Q: What does RPBE//rev-vdW-DF2 give for the reaction HfCpCl* → HfCl* + (Cp)* on Hf/N-terminated HfN(100) (remark: only an estimate, as no saddle converged)?
A: The intrinsic activation energy of the surface step, from the adsorbed reactant is 1.85 eV.